DFT results

Q: What does GGA-PBEsol give for the exchange of a solute Ta atom with a neighboring Ru vacancy in ruthenium [P63/mmc, hexagonal] (hop length 2.7 Å, hop vector (1, 1, 0) in units of the lattice vectors a, b, c) (remark: not checked against measurements)?
A: The saddle-point energy relative to the initial state is 1.64 eV.

Q: What does RPBE give for the vacancy-mediated Ni self-diffusion jump in dinickel silicide [Pnma, orthorhombic] (jump distance 2.61 Å, (Δx, Δy, Δz) = (0.37, 0, 0.27) fractional, start: Ni on 4c, d_NN(Ni-Si) = 2.32 Å, end: Ni on 4c, d_NN(Ni-Si) = 2.29 Å) (remark: not checked against measurements)?
A: The saddle-point energy relative to the initial state is 1.16 eV and the saddle-point energy relative to the final state of the forward jump is 1.15 eV.

Task: estimate the RPBE result for the vacancy-mediated Ti self-diffusion jump in titanium monosilicide [Pnma, orthorhombic] (hop length 3.19 Å, hop vector (-0.35, 0.5, 0.26) in units of the lattice vectors a, b, c) (remark: not checked against measurements).
Answer: saddle-point energy relative to the initial state 2.83 eV

Task: estimate the RPBE result for the exchange of a solute Sb atom with a neighboring W vacancy in tungsten [Im-3m, cubic] (hop length 2.74 Å, hop vector (0.5, 0.5, 0.5) in units of the lattice vectors a, b, c) (remark: not checked against measurements).
Answer: saddle-point energy relative to the initial state 0.42 eV

Task: estimate the r²SCAN result for the vacancy-mediated Os self-diffusion jump in Os2Al3 [I4/mmm, tetragonal] (hop length 3.03 Å, hop vector (0, 0, 0.21) in units of the lattice vectors a, b, c) (remark: not checked against measurements).
Answer: saddle-point energy relative to the initial state 2.44 eV

Q: What does r²SCAN give for the vacancy-mediated Ni self-diffusion jump in nickel disilicide [Fm-3m, cubic] (hop length 3.81 Å, hop vector (0, 0.5, 0.5) in units of the lattice vectors a, b, c) (remark: not checked against measurements; the real crystal may never be dilute in its defects; may depend on the cell's size; the jump passes through an intermediate minimum)?
A: The saddle-point energy relative to the initial state is 3.42 eV.

Task: estimate the GGA-PBEsol result for the jump of one solute W atom into a neighboring Ag vacancy in Ag [Fm-3m] (2.9 Å jump with fractional vector 0, 0.5, 0.5) (remark: not checked against measurements; sensitive to the k-points; not relaxed in its magnetic state).
Answer: saddle-point energy relative to the initial state 1.09 eV

Task: estimate the RPBE result for the vacancy-mediated Si self-diffusion jump in niobium disilicide [P6222, hexagonal] (hop length 2.56 Å, hop vector (0.32, 0.16, 0.33) in units of the lattice vectors a, b, c) (remark: not checked against measurements).
Answer: saddle-point energy relative to the initial state 0.77 eV

Task: estimate the RPBE result for the vacancy-mediated Mo self-diffusion jump in trimolybdenum silicide [Pm-3n, cubic] (hop length 2.99 Å, hop vector (0.5, 0.25, -0.25) in units of the lattice vectors a, b, c) (remark: not checked against measurements).
Answer: saddle-point energy relative to the initial state 2.97 eV

Q: What does r²SCAN give for the jump of one host Al atom into a neighboring Al vacancy in AuAl [P21/m] (3.43 Å jump with fractional vector 0, -1, 0, from the 2e Al site whose nearest neighbor is Au at 2.59 Å to an equivalent one, cell with β = 92°) (remark: not checked against measurements)?
A: The saddle-point energy relative to the initial state is 0.68 eV.

Task: estimate the RPBE result for the vacancy-mediated Lu self-diffusion jump in lutetium monosilicide [Cmcm, orthorhombic] (hop length 3.58 Å, hop vector (-0.5, 0.22, -0.5) in units of the lattice vectors a, b, c) (remark: not checked against measurements).
Answer: saddle-point energy relative to the initial state 2.10 eV

Q: What does GGA-PBEsol give for the exchange of a solute Ag atom with a neighboring Mo vacancy in molybdenum [Im-3m, cubic] (hop length 2.73 Å, hop vector (0.5, 0.5, 0.5) in units of the lattice vectors a, b, c) (remark: not checked against measurements)?
A: The saddle-point energy relative to the initial state is 0.60 eV.

Q: What does RPBE give for the vacancy-mediated Pd self-diffusion jump in palladium silicide [P-62m, hexagonal] (initial site 3f (Pd), final site 3g (Pd), separation 2.82 Å, jump vector (-0.34, 0, 0.5) in units of the lattice vectors) (remark: not checked against measurements; the crystal distorts easily, so it may depend on the cell)?
A: The saddle-point energy relative to the initial state is 0.70 eV and the saddle-point energy relative to the final state of the forward jump is 0.68 eV.

Q: What does RPBE give for the vacancy-mediated Pd self-diffusion jump in Pd2Al3 [P-3m1, trigonal] (hop length 4.22 Å, hop vector (1, 1, 0) in units of the lattice vectors a, b, c) (remark: not checked against measurements; the jump passes through an intermediate minimum)?
A: The saddle-point energy relative to the initial state is 2.04 eV.

Q: What does r²SCAN give for the vacancy-mediated Ni self-diffusion jump in nickel monosilicide [Pnma, orthorhombic] (hop length 2.69 Å, hop vector (-0.02, -0.5, -0.38) in units of the lattice vectors a, b, c) (remark: not checked against measurements)?
A: The saddle-point energy relative to the initial state is 2.15 eV.

Q: What does RPBE give for the exchange of a solute Nb atom with a neighboring Ta vacancy in tantalum [Im-3m, cubic] (hop length 2.86 Å, hop vector (0.5, 0.5, 0.5) in units of the lattice vectors a, b, c) (remark: not checked against measurements)?
A: The saddle-point energy relative to the initial state is 0.57 eV.